Relaxed structures from a DFT study of these cases:
- a 2-atom Fe cluster on Si(111), with one CH3 on each top Si atom
- a single Fe adatom on Si(111), with one CH3 on each top Si atom
- a 3-atom Fe cluster on Si(111), with one CH3 on each top Si atom
- a 4-atom Fe cluster on Si(111), with one CH3 on each top Si atom
- a 5-atom Fe cluster on Si(111), with one CH3 on each top Si atom
- a 6-atom Fe cluster on Si(111), with one CH3 on each top Si atom

They can include metastable forms and reference structures, such as a clean host or a free molecule. Learned potentials proposed many of the starting structures, and made any amorphous part.

A slab (C9FeH36Si54, net moment 2 μB), relaxed in r2SCAN+rVV10 with the first 27 atoms held:
100
Lattice="11.531 0 0 -5.7655 9.9861 0 0 0 29.4" pbc="T T F"
H 1.919 1.111 2
H 5.762 1.111 2
H 9.606 1.111 2
H -0.003 4.44 2
H 3.841 4.44 2
H 7.684 4.44 2
H -1.925 7.769 2
H 1.919 7.769 2
H 5.762 7.769 2
Si 1.919 1.111 3.496
Si 5.762 1.111 3.496
Si 9.606 1.111 3.496
Si -0.003 4.44 3.496
Si 3.841 4.44 3.496
Si 7.684 4.44 3.496
Si -1.925 7.769 3.496
Si 1.919 7.769 3.496
Si 5.762 7.769 3.496
Si 3.841 0.002 4.28
Si 7.684 0.002 4.28
Si 11.528 0.002 4.28
Si 1.919 3.33 4.28
Si 5.762 3.33 4.28
Si 9.606 3.33 4.28
Si -0.003 6.659 4.28
Si 3.841 6.659 4.28
Si 7.684 6.659 4.28
Si 3.841 0.001 6.627
Si 1.925 3.329 6.63
Si 5.757 3.328 6.629
Si 9.606 3.33 6.628
Si -0.003 6.665 6.629
Si 3.84 6.659 6.609
Si 7.682 6.664 6.63
Si -5.764 9.984 6.629
Si 1.915 9.983 6.63
Si -0.001 2.22 7.406
Si 3.841 2.218 7.409
Si 7.682 2.219 7.407
Si 1.909 5.545 7.404
Si 5.77 5.543 7.405
Si -1.926 5.552 7.406
Si -3.844 8.879 7.409
Si -0.005 8.879 7.409
Si 3.842 8.888 7.404
Fe 3.841 6.659 8.97
Si 0.004 2.215 9.755
Si 3.841 2.223 9.754
Si 7.676 2.218 9.755
Si 1.886 5.532 9.762
Si 5.794 5.529 9.762
Si -1.922 5.558 9.755
Si -3.848 8.877 9.754
Si 0 8.877 9.754
Si 3.843 8.915 9.762
Si 1.924 1.108 10.546
Si 5.758 1.108 10.546
Si 3.843 4.436 10.54
Si -1.924 7.774 10.546
Si 1.916 7.768 10.54
Si 5.765 7.772 10.54
Si 9.604 1.132 10.557
Si -0.019 4.428 10.558
Si 7.704 4.432 10.557
C 3.842 4.475 12.448
C 1.947 7.747 12.447
C 5.729 7.754 12.448
C 1.922 1.114 12.452
C 5.763 1.106 12.452
C 9.606 1.113 12.461
C -0.007 4.44 12.461
C 7.684 4.437 12.461
C -1.931 7.77 12.452
H 2.534 0.302 12.847
H 6.376 0.29 12.839
H 10.221 0.295 12.841
H 0.91 0.992 12.842
H 4.752 0.982 12.845
H 6.163 2.042 12.844
H 2.32 2.054 12.839
H 4.419 3.634 12.838
H 6.668 4.314 12.839
H 2.83 4.402 12.848
H 0.394 5.381 12.841
H 4.292 5.394 12.826
H 2.517 6.898 12.826
H 6.298 6.914 12.85
H -1.32 6.955 12.844
H -2.945 7.646 12.837
H 0.929 7.668 12.836
H 4.708 7.684 12.824
H -1.533 8.707 12.847
H 2.389 8.66 12.85
H 6.168 8.675 12.838
H 8.595 0.987 12.852
H 10.008 2.047 12.858
H 0.606 3.628 12.854
H 8.291 3.622 12.858
H -1.018 4.322 12.856
H 8.08 5.375 12.854

A slab (C9FeH36Si54, net moment 2 μB), relaxed in PBEsol with the first 27 atoms held:
100
Lattice="11.531 0 0 -5.7655 9.9861 0 0 0 29.4" pbc="T T F"
H 1.919 1.111 2
H 5.762 1.111 2
H 9.606 1.111 2
H -0.003 4.44 2
H 3.841 4.44 2
H 7.684 4.44 2
H -1.925 7.769 2
H 1.919 7.769 2
H 5.762 7.769 2
Si 1.919 1.111 3.496
Si 5.762 1.111 3.496
Si 9.606 1.111 3.496
Si -0.003 4.44 3.496
Si 3.841 4.44 3.496
Si 7.684 4.44 3.496
Si -1.925 7.769 3.496
Si 1.919 7.769 3.496
Si 5.762 7.769 3.496
Si 3.841 0.002 4.28
Si 7.684 0.002 4.28
Si 11.528 0.002 4.28
Si 1.919 3.33 4.28
Si 5.762 3.33 4.28
Si 9.606 3.33 4.28
Si -0.003 6.659 4.28
Si 3.841 6.659 4.28
Si 7.684 6.659 4.28
Si 3.84 0.002 6.622
Si 1.926 3.331 6.627
Si 5.755 3.329 6.626
Si 9.606 3.33 6.625
Si -0.001 6.666 6.626
Si 3.841 6.659 6.603
Si 7.68 6.665 6.627
Si -5.764 9.982 6.626
Si 1.915 9.981 6.627
Si 0 2.22 7.4
Si 3.841 2.217 7.401
Si 7.682 2.219 7.4
Si 1.915 5.549 7.401
Si 5.764 5.547 7.401
Si -1.926 5.552 7.4
Si -3.843 8.88 7.4
Si -0.007 8.88 7.4
Si 3.842 8.881 7.401
Fe 3.841 6.659 8.96
Si 0.004 2.213 9.747
Si 3.84 2.227 9.742
Si 7.674 2.219 9.746
Si 1.879 5.529 9.746
Si 5.801 5.526 9.747
Si -1.921 5.559 9.746
Si -3.851 8.875 9.742
Si 0.002 8.876 9.741
Si 3.842 8.923 9.746
Si 1.925 1.108 10.535
Si 5.757 1.109 10.534
Si 9.603 1.134 10.55
Si -0.021 4.426 10.55
Si 3.843 4.449 10.511
Si 7.706 4.431 10.55
Si -1.924 7.775 10.534
Si 1.925 7.762 10.512
Si 5.754 7.767 10.512
C 1.925 1.116 12.44
C 5.763 1.104 12.44
C 3.845 4.491 12.419
C 1.956 7.74 12.42
C 5.715 7.748 12.42
C -1.932 7.771 12.44
C 9.608 1.112 12.453
C -0.005 4.442 12.453
C 7.685 4.438 12.453
H 2.576 0.321 12.837
H 6.417 0.305 12.827
H 10.263 0.312 12.831
H 4.75 0.938 12.836
H 8.594 0.942 12.847
H 0.909 0.952 12.833
H 2.289 2.081 12.827
H 6.13 2.065 12.834
H 0.646 3.647 12.848
H 4.457 3.663 12.81
H 6.665 4.272 12.832
H 2.826 4.38 12.822
H 0.362 5.408 12.831
H 4.266 5.434 12.798
H 8.047 5.4 12.847
H 2.521 6.876 12.801
H 6.287 6.899 12.825
H -1.281 6.974 12.833
H -2.95 7.604 12.826
H 0.927 7.67 12.807
H 4.683 7.681 12.798
H -1.57 8.733 12.837
H 2.411 8.657 12.825
H 6.16 8.677 12.81
H 9.975 2.07 12.852
H 8.33 3.638 12.851
H -1.02 4.283 12.851

A slab (C9FeH36Si54, net moment 2 μB), relaxed in rev-vdW-DF2 with the first 27 atoms held:
100
Lattice="11.531 0 0 -5.7655 9.9861 0 0 0 29.4" pbc="T T F"
H 1.919 1.111 2
H 5.762 1.111 2
H 9.606 1.111 2
H -0.003 4.44 2
H 3.841 4.44 2
H 7.684 4.44 2
H -1.925 7.769 2
H 1.919 7.769 2
H 5.762 7.769 2
Si 1.919 1.111 3.496
Si 5.762 1.111 3.496
Si 9.606 1.111 3.496
Si -0.003 4.44 3.496
Si 3.841 4.44 3.496
Si 7.684 4.44 3.496
Si -1.925 7.769 3.496
Si 1.919 7.769 3.496
Si 5.762 7.769 3.496
Si 3.841 0.002 4.28
Si 7.684 0.002 4.28
Si 11.528 0.002 4.28
Si 1.919 3.33 4.28
Si 5.762 3.33 4.28
Si 9.606 3.33 4.28
Si -0.003 6.659 4.28
Si 3.841 6.659 4.28
Si 7.684 6.659 4.28
Si 3.841 0.002 6.634
Si 1.926 3.33 6.638
Si 5.756 3.328 6.637
Si 9.606 3.33 6.637
Si -0.002 6.665 6.637
Si 3.841 6.659 6.615
Si 7.681 6.665 6.638
Si -5.764 9.983 6.637
Si 1.915 9.982 6.638
Si -0.001 2.22 7.423
Si 3.841 2.217 7.425
Si 7.682 2.219 7.423
Si 1.911 5.547 7.424
Si 5.769 5.544 7.424
Si -1.925 5.552 7.423
Si -3.844 8.88 7.425
Si -0.006 8.88 7.425
Si 3.842 8.886 7.424
Fe 3.841 6.659 8.989
Si 0.004 2.214 9.78
Si 3.84 2.225 9.776
Si 7.675 2.218 9.78
Si 1.88 5.529 9.785
Si 5.8 5.526 9.785
Si -1.922 5.559 9.78
Si -3.85 8.876 9.776
Si 0.001 8.877 9.776
Si 3.842 8.922 9.785
Si 1.924 1.108 10.576
Si 5.758 1.108 10.576
Si 9.604 1.134 10.591
Si -0.022 4.426 10.591
Si 3.843 4.442 10.562
Si 7.706 4.431 10.591
Si -1.924 7.774 10.575
Si 1.92 7.766 10.562
Si 5.76 7.77 10.562
C 1.923 1.115 12.491
C 5.765 1.104 12.491
C 9.608 1.114 12.504
C -0.007 4.441 12.504
C 7.686 4.437 12.504
C 3.845 4.48 12.48
C 1.95 7.745 12.48
C -1.932 7.77 12.491
C 5.725 7.753 12.48
H 2.562 0.314 12.889
H 6.405 0.299 12.879
H 10.25 0.307 12.885
H 0.908 0.966 12.885
H 4.751 0.953 12.889
H 8.594 0.959 12.899
H 2.3 2.073 12.88
H 6.143 2.058 12.886
H 9.988 2.065 12.904
H 0.633 3.639 12.9
H 4.444 3.644 12.871
H 8.318 3.632 12.904
H -1.021 4.296 12.903
H 6.666 4.286 12.884
H 2.828 4.386 12.884
H 0.372 5.4 12.884
H 4.28 5.414 12.861
H 8.059 5.392 12.899
H 2.529 6.893 12.862
H 6.305 6.911 12.885
H -1.296 6.965 12.886
H -2.95 7.617 12.878
H 0.926 7.659 12.87
H 4.697 7.675 12.86
H -1.558 8.723 12.889
H 2.39 8.667 12.885
H 6.161 8.683 12.871

A slab (C9Fe2H36Si54, net moment 8 μB), relaxed in r2SCAN+rVV10 with the first 27 atoms held:
101
Lattice="11.531 0 0 -5.7655 9.9861 0 0 0 29.4" pbc="T T F"
H 1.919 1.111 2
H 5.762 1.111 2
H 9.606 1.111 2
H -0.003 4.44 2
H 3.841 4.44 2
H 7.684 4.44 2
H -1.925 7.769 2
H 1.919 7.769 2
H 5.762 7.769 2
Si 1.919 1.111 3.496
Si 5.762 1.111 3.496
Si 9.606 1.111 3.496
Si -0.003 4.44 3.496
Si 3.841 4.44 3.496
Si 7.684 4.44 3.496
Si -1.925 7.769 3.496
Si 1.919 7.769 3.496
Si 5.762 7.769 3.496
Si 3.841 0.002 4.28
Si 7.684 0.002 4.28
Si 11.528 0.002 4.28
Si 1.919 3.33 4.28
Si 5.762 3.33 4.28
Si 9.606 3.33 4.28
Si -0.003 6.659 4.28
Si 3.841 6.659 4.28
Si 7.684 6.659 4.28
Si 3.838 0.004 6.634
Si 7.683 0.003 6.633
Si 11.524 0.003 6.633
Si 1.916 3.332 6.634
Si 5.759 3.332 6.634
Si 9.603 3.33 6.633
Si -0.005 6.661 6.633
Si 3.838 6.662 6.633
Si 7.68 6.661 6.633
Si -0.008 2.223 7.425
Si 3.835 2.224 7.426
Si 7.679 2.223 7.425
Si -1.93 5.552 7.42
Si 1.914 5.553 7.425
Si 5.756 5.553 7.425
Si -3.853 8.882 7.422
Si -0.007 8.882 7.423
Si 3.836 8.881 7.429
Si -0.009 2.223 9.779
Si 3.835 2.226 9.78
Si 7.679 2.223 9.779
Si -1.93 5.553 9.772
Si 1.917 5.557 9.778
Si 5.754 5.557 9.779
Si -3.857 8.887 9.775
Si -0.003 8.887 9.775
Si 3.835 8.883 9.784
Si -1.933 7.778 10.549
Si 1.911 1.119 10.578
Si 5.753 1.118 10.578
Si 9.598 1.118 10.58
Si -0.008 4.446 10.565
Si 3.833 4.445 10.577
Si 7.675 4.446 10.566
Si 1.911 7.774 10.58
Si 5.755 7.774 10.58
C 1.903 1.114 12.483
C 5.746 1.111 12.483
C 9.588 1.115 12.485
C -0.026 4.439 12.472
C 3.824 4.442 12.482
C 7.673 4.443 12.474
C -1.936 7.769 12.461
C 1.9 7.766 12.486
C 5.754 7.771 12.485
H -1.051 4.316 12.838
H -1.326 6.939 12.831
H -2.951 7.645 12.847
H 2.511 0.298 12.878
H 6.367 0.303 12.875
H 10.208 0.308 12.879
H 0.89 0.993 12.871
H 4.735 0.975 12.871
H 8.577 0.98 12.872
H 2.303 2.049 12.878
H 6.132 2.051 12.88
H 9.973 2.056 12.884
H 0.567 3.617 12.876
H 4.438 3.629 12.875
H 8.279 3.62 12.859
H 2.812 4.315 12.87
H 6.664 4.33 12.875
H 0.365 5.372 12.882
H 4.218 5.38 12.878
H 8.081 5.379 12.865
H 2.509 6.949 12.877
H 6.375 6.965 12.88
H 0.888 7.644 12.877
H 4.744 7.636 12.875
H -1.529 8.7 12.86
H 2.3 8.701 12.883
H 6.14 8.713 12.878
Fe -2.008 4.774 15.355
Fe -1.841 7.01 15.456

A slab (C9Fe2H36Si54, net moment 8 μB), relaxed in r2SCAN+rVV10 with the first 27 atoms held:
101
Lattice="11.531 0 0 -5.7655 9.9861 0 0 0 29.4" pbc="T T F"
H 1.919 1.111 2
H 5.762 1.111 2
H 9.606 1.111 2
H -0.003 4.44 2
H 3.841 4.44 2
H 7.684 4.44 2
H -1.925 7.769 2
H 1.919 7.769 2
H 5.762 7.769 2
Si 1.919 1.111 3.496
Si 5.762 1.111 3.496
Si 9.606 1.111 3.496
Si -0.003 4.44 3.496
Si 3.841 4.44 3.496
Si 7.684 4.44 3.496
Si -1.925 7.769 3.496
Si 1.919 7.769 3.496
Si 5.762 7.769 3.496
Si 3.841 0.002 4.28
Si 7.684 0.002 4.28
Si 11.528 0.002 4.28
Si 1.919 3.33 4.28
Si 5.762 3.33 4.28
Si 9.606 3.33 4.28
Si -0.003 6.659 4.28
Si 3.841 6.659 4.28
Si 7.684 6.659 4.28
Si 3.838 0.005 6.633
Si 7.68 0.004 6.633
Si 11.526 0.004 6.633
Si 1.917 3.331 6.633
Si 5.759 3.33 6.633
Si 9.603 3.332 6.634
Si -0.006 6.66 6.634
Si 3.837 6.659 6.633
Si 7.682 6.66 6.633
Si -0.008 2.224 7.425
Si 3.835 2.224 7.429
Si 7.679 2.224 7.426
Si -1.93 5.552 7.426
Si 1.913 5.551 7.424
Si 5.757 5.55 7.423
Si -3.85 8.882 7.422
Si -0.009 8.881 7.425
Si 3.835 8.881 7.42
Si -0.006 2.227 9.779
Si 3.835 2.226 9.784
Si 7.677 2.227 9.78
Si 5.756 5.548 9.775
Si -1.931 5.554 9.78
Si 1.913 5.551 9.778
Si -3.846 8.887 9.775
Si -0.011 8.885 9.778
Si 3.833 8.884 9.772
Si 5.758 7.774 10.549
Si 1.911 1.117 10.579
Si 5.755 1.117 10.58
Si 9.599 1.118 10.567
Si -0.012 4.446 10.577
Si 3.832 4.447 10.581
Si 7.677 4.446 10.578
Si -1.932 7.774 10.577
Si 1.909 7.772 10.564
C 1.9 1.108 12.484
C 5.749 1.115 12.485
C 9.591 1.107 12.476
C -0.019 4.442 12.482
C 3.821 4.447 12.486
C 7.666 4.445 12.483
C -1.941 7.771 12.482
C 1.901 7.78 12.471
C 5.741 7.765 12.461
H 4.714 7.645 12.821
H 2.303 8.728 12.844
H 2.517 0.296 12.875
H 6.37 0.309 12.882
H 10.194 0.281 12.862
H 0.889 0.976 12.874
H 4.739 0.981 12.874
H 8.574 0.994 12.859
H 2.292 2.046 12.882
H 9.998 2.034 12.883
H 6.136 2.057 12.878
H 0.596 3.631 12.875
H 4.426 3.63 12.882
H 8.282 3.635 12.879
H -1.031 4.315 12.87
H 2.806 4.329 12.872
H 6.654 4.315 12.871
H 0.374 5.381 12.877
H 4.22 5.382 12.885
H 8.057 5.385 12.878
H 6.343 6.944 12.855
H -1.336 6.952 12.876
H 2.513 6.974 12.881
H -2.954 7.654 12.871
H 0.89 7.673 12.869
H -1.538 8.705 12.878
H 6.133 8.703 12.861
Fe 3.185 9.252 15.394
Fe 4.914 7.823 15.461

A slab (C9Fe2H36Si54, net moment 8 μB), relaxed in r2SCAN+rVV10 with the first 27 atoms held:
101
Lattice="11.531 0 0 -5.7655 9.9861 0 0 0 29.4" pbc="T T F"
H 1.919 1.111 2
H 5.762 1.111 2
H 9.606 1.111 2
H -0.003 4.44 2
H 3.841 4.44 2
H 7.684 4.44 2
H -1.925 7.769 2
H 1.919 7.769 2
H 5.762 7.769 2
Si 1.919 1.111 3.496
Si 5.762 1.111 3.496
Si 9.606 1.111 3.496
Si -0.003 4.44 3.496
Si 3.841 4.44 3.496
Si 7.684 4.44 3.496
Si -1.925 7.769 3.496
Si 1.919 7.769 3.496
Si 5.762 7.769 3.496
Si 3.841 0.002 4.28
Si 7.684 0.002 4.28
Si 11.528 0.002 4.28
Si 1.919 3.33 4.28
Si 5.762 3.33 4.28
Si 9.606 3.33 4.28
Si -0.003 6.659 4.28
Si 3.841 6.659 4.28
Si 7.684 6.659 4.28
Si 3.838 0.003 6.632
Si 7.682 0.002 6.632
Si 11.525 0.001 6.631
Si 1.916 3.331 6.632
Si 5.759 3.332 6.632
Si 9.603 3.33 6.631
Si -0.005 6.661 6.631
Si 3.838 6.662 6.631
Si 7.681 6.661 6.631
Si -0.008 2.221 7.421
Si 3.836 2.223 7.424
Si 7.679 2.222 7.423
Si -1.93 5.552 7.418
Si 1.916 5.552 7.42
Si 5.757 5.552 7.422
Si -3.852 8.88 7.424
Si -0.007 8.881 7.423
Si 3.836 8.881 7.426
Si -0.008 2.22 9.771
Si 3.836 2.225 9.777
Si 7.679 2.221 9.774
Si -1.931 5.555 9.768
Si 1.921 5.558 9.771
Si 5.756 5.556 9.774
Si -3.852 8.883 9.777
Si -0.006 8.883 9.775
Si 3.837 8.883 9.78
Si -0.006 4.445 10.545
Si 1.912 1.117 10.574
Si 5.755 1.116 10.573
Si 9.599 1.118 10.576
Si 3.835 4.444 10.573
Si 7.675 4.443 10.56
Si -1.93 7.774 10.567
Si 1.912 7.774 10.575
Si 5.756 7.774 10.576
C 1.9 1.115 12.48
C 5.747 1.112 12.478
C 9.585 1.118 12.482
C -0.021 4.433 12.458
C 3.826 4.442 12.478
C 7.668 4.455 12.467
C -1.94 7.761 12.475
C 1.899 7.765 12.48
C 5.747 7.773 12.481
H 0.578 3.607 12.847
H -1.049 4.315 12.816
H 8.061 5.408 12.835
H 2.503 0.296 12.874
H 6.356 0.296 12.87
H 10.183 0.296 12.878
H 0.885 1 12.864
H 4.733 0.989 12.864
H 8.569 1.008 12.864
H 2.304 2.049 12.875
H 6.145 2.048 12.874
H 9.991 2.05 12.882
H 4.437 3.627 12.87
H 8.287 3.655 12.878
H 2.813 4.318 12.865
H 6.657 4.338 12.861
H 0.376 5.368 12.861
H 4.223 5.38 12.872
H -1.341 6.932 12.861
H 2.502 6.943 12.872
H 6.36 6.963 12.881
H -2.958 7.649 12.855
H 0.884 7.649 12.865
H 4.733 7.647 12.866
H -1.531 8.687 12.883
H 2.304 8.697 12.878
H 6.139 8.713 12.874
Fe -0.833 4.419 15.474
Fe -2.611 5.815 15.478

A slab (C9Fe2H36Si54, net moment 8 μB), relaxed in r2SCAN+rVV10 with the first 27 atoms held:
101
Lattice="11.531 0 0 -5.7655 9.9861 0 0 0 29.4" pbc="T T F"
H 1.919 1.111 2
H 5.762 1.111 2
H 9.606 1.111 2
H -0.003 4.44 2
H 3.841 4.44 2
H 7.684 4.44 2
H -1.925 7.769 2
H 1.919 7.769 2
H 5.762 7.769 2
Si 1.919 1.111 3.496
Si 5.762 1.111 3.496
Si 9.606 1.111 3.496
Si -0.003 4.44 3.496
Si 3.841 4.44 3.496
Si 7.684 4.44 3.496
Si -1.925 7.769 3.496
Si 1.919 7.769 3.496
Si 5.762 7.769 3.496
Si 3.841 0.002 4.28
Si 7.684 0.002 4.28
Si 11.528 0.002 4.28
Si 1.919 3.33 4.28
Si 5.762 3.33 4.28
Si 9.606 3.33 4.28
Si -0.003 6.659 4.28
Si 3.841 6.659 4.28
Si 7.684 6.659 4.28
Si 3.841 0.002 6.629
Si 7.685 0.002 6.628
Si 11.526 0.001 6.628
Si 1.919 3.33 6.629
Si 5.762 3.33 6.629
Si 9.606 3.329 6.628
Si -0.002 6.659 6.628
Si 3.84 6.66 6.629
Si 7.683 6.659 6.628
Si -0.003 2.22 7.412
Si 3.84 2.221 7.413
Si 7.684 2.22 7.412
Si -1.925 5.549 7.406
Si 1.919 5.549 7.412
Si 5.761 5.55 7.412
Si -3.848 8.879 7.409
Si -0.002 8.879 7.409
Si 3.84 8.878 7.415
Si -0.003 2.219 9.762
Si 3.84 2.221 9.763
Si 7.684 2.219 9.762
Si -1.925 5.547 9.754
Si 1.922 5.551 9.761
Si 5.76 5.551 9.762
Si -3.852 8.882 9.758
Si 0.002 8.881 9.758
Si 3.84 8.878 9.767
Si 0 4.44 10.542
Si 7.683 4.44 10.543
Si -1.925 7.771 10.525
Si 1.919 1.112 10.554
Si 5.761 1.112 10.554
Si 9.606 1.112 10.556
Si 3.841 4.439 10.553
Si 1.918 7.768 10.556
Si 5.763 7.768 10.556
C -0.016 4.434 12.449
C -1.925 7.766 12.438
C 1.915 1.11 12.459
C 5.758 1.106 12.459
C 9.6 1.111 12.461
C 3.837 4.438 12.459
C 7.686 4.438 12.451
C 1.913 7.762 12.462
C 5.767 7.767 12.461
H 0.901 0.993 12.848
H 4.747 0.976 12.848
H 8.588 0.979 12.848
H 8.291 3.613 12.836
H -1.04 4.31 12.814
H 2.825 4.315 12.847
H 8.098 5.373 12.842
H -1.315 6.937 12.81
H -2.941 7.644 12.824
H -1.517 8.697 12.835
H 2.521 0.293 12.855
H 6.374 0.294 12.851
H 10.216 0.3 12.855
H 2.317 2.045 12.853
H 6.15 2.044 12.855
H 9.989 2.05 12.861
H 0.58 3.614 12.852
H 4.448 3.623 12.851
H 6.677 4.327 12.853
H 0.374 5.368 12.859
H 4.235 5.375 12.853
H 2.521 6.944 12.852
H 6.385 6.958 12.856
H 0.902 7.64 12.854
H 4.757 7.636 12.853
H 2.315 8.696 12.858
H 6.158 8.708 12.853
Fe -2.005 4.8 15.372
Fe -1.872 7.048 15.442

A slab (C9Fe2H36Si54, net moment 8 μB), relaxed in r2SCAN+rVV10 with the first 27 atoms held:
101
Lattice="11.531 0 0 -5.7655 9.9861 0 0 0 29.4" pbc="T T F"
H 1.919 1.111 2
H 5.762 1.111 2
H 9.606 1.111 2
H -0.003 4.44 2
H 3.841 4.44 2
H 7.684 4.44 2
H -1.925 7.769 2
H 1.919 7.769 2
H 5.762 7.769 2
Si 1.919 1.111 3.496
Si 5.762 1.111 3.496
Si 9.606 1.111 3.496
Si -0.003 4.44 3.496
Si 3.841 4.44 3.496
Si 7.684 4.44 3.496
Si -1.925 7.769 3.496
Si 1.919 7.769 3.496
Si 5.762 7.769 3.496
Si 3.841 0.002 4.28
Si 7.684 0.002 4.28
Si 11.528 0.002 4.28
Si 1.919 3.33 4.28
Si 5.762 3.33 4.28
Si 9.606 3.33 4.28
Si -0.003 6.659 4.28
Si 3.841 6.659 4.28
Si 7.684 6.659 4.28
Si 3.84 0.002 6.629
Si 7.684 0.001 6.628
Si 11.528 0.002 6.629
Si -1.924 3.331 6.628
Si 1.918 3.332 6.628
Si 5.761 3.331 6.628
Si -0.002 6.657 6.628
Si 3.84 6.659 6.629
Si 7.684 6.659 6.629
Si -0.002 2.221 7.412
Si 3.839 2.222 7.409
Si 7.685 2.221 7.407
Si -1.925 5.55 7.412
Si 1.919 5.55 7.415
Si 5.762 5.55 7.412
Si -3.847 8.878 7.413
Si -0.004 8.876 7.409
Si 3.841 8.878 7.412
Si -0.001 2.223 9.762
Si 3.835 2.224 9.758
Si 7.686 2.223 9.755
Si -1.923 5.551 9.762
Si 1.918 5.55 9.767
Si 5.759 5.552 9.762
Si -3.847 8.879 9.763
Si -0.004 8.873 9.758
Si 3.84 8.876 9.762
Si 5.76 1.11 10.525
Si 9.607 1.111 10.543
Si 7.682 4.442 10.541
Si 1.918 1.111 10.554
Si -0.004 4.44 10.556
Si 3.841 4.44 10.556
Si -1.926 7.769 10.554
Si 1.919 7.77 10.556
Si 5.762 7.77 10.553
C 5.761 1.107 12.438
C 7.689 4.429 12.449
C 1.921 1.111 12.459
C 9.605 1.117 12.452
C -0.002 4.438 12.461
C 3.844 4.438 12.462
C -1.927 7.764 12.46
C 1.914 7.776 12.462
C 5.758 7.768 12.459
H 6.381 0.29 12.818
H 4.751 0.981 12.833
H 8.588 1.017 12.842
H 6.165 2.05 12.818
H 10.025 2.05 12.835
H 8.321 3.615 12.816
H -2.94 7.646 12.848
H 4.746 7.641 12.847
H 2.53 0.294 12.851
H 10.197 0.294 12.857
H 0.909 0.99 12.851
H 2.322 2.046 12.852
H 0.613 3.626 12.852
H 4.45 3.621 12.857
H -1.011 4.311 12.859
H 2.832 4.323 12.854
H 6.685 4.282 12.852
H 0.394 5.376 12.854
H 4.25 5.373 12.853
H 8.084 5.362 12.855
H -1.321 6.946 12.85
H 2.522 6.961 12.858
H 6.372 6.956 12.852
H 0.901 7.656 12.851
H -1.524 8.698 12.857
H 2.314 8.712 12.857
H 6.153 8.707 12.852
Fe 6.448 1.356 15.442
Fe 8.358 2.549 15.368

A slab (C9Fe2H36Si54, net moment 4 μB), relaxed in r2SCAN+rVV10 with the first 27 atoms held:
101
Lattice="11.531 0 0 -5.7655 9.9861 0 0 0 29.4" pbc="T T F"
H 1.919 1.111 2
H 5.762 1.111 2
H 9.606 1.111 2
H -0.003 4.44 2
H 3.841 4.44 2
H 7.684 4.44 2
H -1.925 7.769 2
H 1.919 7.769 2
H 5.762 7.769 2
Si 1.919 1.111 3.496
Si 5.762 1.111 3.496
Si 9.606 1.111 3.496
Si -0.003 4.44 3.496
Si 3.841 4.44 3.496
Si 7.684 4.44 3.496
Si -1.925 7.769 3.496
Si 1.919 7.769 3.496
Si 5.762 7.769 3.496
Si 3.841 0.002 4.28
Si 7.684 0.002 4.28
Si 11.528 0.002 4.28
Si 1.919 3.33 4.28
Si 5.762 3.33 4.28
Si 9.606 3.33 4.28
Si -0.003 6.659 4.28
Si 3.841 6.659 4.28
Si 7.684 6.659 4.28
Si 3.842 0.002 6.629
Si 1.921 3.336 6.633
Si 5.759 3.333 6.633
Si 9.607 3.33 6.631
Si 0.002 6.661 6.633
Si 3.841 6.659 6.562
Si 7.679 6.657 6.633
Si 1.924 9.983 6.633
Si 5.763 9.982 6.633
Si -0.001 2.219 7.414
Si 3.839 2.223 7.404
Si 7.683 2.22 7.414
Si 1.908 5.546 7.426
Si 5.771 5.542 7.428
Si -1.923 5.551 7.414
Si -3.846 8.874 7.403
Si 0.001 8.879 7.404
Si 3.844 8.889 7.427
Fe 3.835 6.661 8.801
Si 3.836 2.199 9.749
Si -3.824 8.883 9.749
Si -0.016 8.893 9.749
Si -0.005 2.218 9.765
Si 7.687 2.222 9.765
Si -1.92 5.546 9.765
Si 1.881 5.542 9.794
Si 5.791 5.518 9.795
Si 3.856 8.913 9.795
Si 1.913 1.106 10.55
Si 5.764 1.119 10.55
Si 9.605 1.126 10.578
Si -0.014 4.427 10.578
Si 3.834 4.384 10.562
Si 7.704 4.432 10.579
Si -1.915 7.763 10.55
Si 1.879 7.803 10.56
Si 5.819 7.785 10.563
Fe 3.85 6.655 11.167
C 1.911 1.077 12.458
C 5.74 1.134 12.458
C 9.592 1.129 12.484
C -0.009 4.416 12.485
C 3.803 4.41 12.496
C 7.71 4.442 12.485
C 5.81 7.744 12.496
C -1.888 7.777 12.457
C 1.921 7.814 12.494
H 2.505 0.244 12.837
H 0.895 0.97 12.841
H 4.722 1.04 12.839
H 6.159 2.066 12.841
H -1.28 6.955 12.839
H -1.468 8.711 12.835
H 6.329 0.311 12.867
H 10.166 0.288 12.879
H 8.573 1.05 12.867
H 2.327 1.999 12.867
H 10.029 2.048 12.878
H 0.561 3.568 12.867
H 8.281 3.601 12.882
H 4.524 3.686 12.879
H 2.811 4.162 12.874
H -1.024 4.346 12.88
H 6.693 4.373 12.877
H 0.442 5.33 12.877
H 8.156 5.362 12.867
H 6.536 7.023 12.871
H 0.935 7.551 12.882
H -2.892 7.669 12.87
H 6.055 8.735 12.884
H 2.202 8.799 12.868
H 4.09 5.372 12.958
H 2.613 7.088 12.955
H 4.84 7.488 12.959
